Calculated properties

formula, space group, system, theory, remark, result
diffusion of the interstitial O along the Σ5 (210)[001] symmetric tilt grain boundary in fluorite NiSi2, -, -, RPBE, not checked against measurements; some host atoms leave their sites in the lowest form, energy change on moving the defect from bulk NiSi2 to the boundary (negative if energetically favourable) -1.78 eV
the reaction NiCp2* → Ni(Cp)* + (Cp)* on Al-terminated Ni2Al3(10-11), -, -, rev-vdW-DF2, DFT didn't follow the whole path; the saddle is mainly another motion than the bond's breaking, "Ni-C bond length in the transition state (breaking bond) 2.16 Å; rigid-slab imaginary frequency at the first-order saddle point, given as a positive number 87 1/cm; net charge on the adsorbate at the saddle point (Bader partitioning) -1.79 e; ΔZPE‡ (forward) -0.12 eV"
cubic Rh, "Fm-3m, cubic", "[1-10] step on the (110) surface, vicinal model: unreconstructed (3 3 -1), single-height steps, terrace width = 5.7 Å", RPBE on rescaled PBEsol geometries, the same calculation in r2SCAN+rVV10 missed its lab check; not converged with the slab's thickness or the k-mesh, ledge formation energy per edge repeat unit -1 meV; step line energy -0.4 meV/Å
"indium gallium oxide (amorphous, 3 In per 1 Ga)", -, "In atom (bonded to 5 O and 1 H; to 5 O without the defect; 2.01 Å from the defect) at interstitial H (charge -1; as H on metal; nearest metals In at 1.7 Å, In at 2.0 Å, In at 3.0 Å, In at 3.3 Å and In at 3.4 Å)", r²SCAN, "not checked against measurements; a learned potential made the glass; usually not the lowest form at this charge; without the cell's charged background, about 0.2 eV higher per unit of positive charge; with the core hole its sign may differ", "In 1s binding energy shift in the initial-state approximation, relative to the In mean in the pristine film 0.27 eV; In 1s binding energy shift without final-state effects, relative to the same atom in the absence of the defect -0.09 eV"